First-principles data

Au2AgNiIn2 in C2, +1% biaxial strain in the (010) plane by r²SCAN => lattice constant a 9.078 Å, lattice constant b 5.260 Å, lattice constant c 5.375 Å, density 11.86 g/cm³, mean distance to the nearest neighbour 2.648 Å, shortest distance from Au to its first shell of neighbours 2.604 Å